According to hybrid DFT (HSE06), magnesium-site copper (CuMg) (site 1 of 3) in Mg3Ga2SnO8 (Cm) (substituted fraction x = 1/6) has a calculated widest gap near the Fermi level of 3.166 eV, a calculated gap between filled and empty levels of 3.166 eV, a net spin moment of the cell of 1 μB and a largest spin moment on one atom of 0.790 μB.
According to DFT (r2SCAN), CdZn3Se2Te2 (Amm2) has an energy of formation of -0.66 eV/atom.
According to DFT (LDA), La3Cu2Sn2 (100) (Immm) (10.9 Å thick film) has a density of states within about 0.2 eV of the Fermi level of 1.284 states/eV per atom and a largest spin moment on one atom of 0.000 μB.
At the r²SCAN+D3(BJ) level, bismuth-site magnesium (MgBi) (site 1 of 2) in Bi3Se4 (R-3m) (substituted fraction x = 1/12) shows a lattice constant a of 4.258 Å, a lattice constant c of 38.10 Å, a mean distance from the doped site to its 6 nearest neighbours of 2.796 Å and a change in volume per atom of -1.956 %.